Simulation summary

Mg8Pt2Ge (Immm)
functional: r2SCAN meta-GGA
EFG Vzz (Ge): -5.61 ×10²¹ V/m²
(Vxx − Vyy)/Vzz at the Ge site: 0.77
unsigned quadrupole coupling constant (QCC) of Ge: 26.6 MHz
highest-frequency Ge NQR line: 4.22 MHz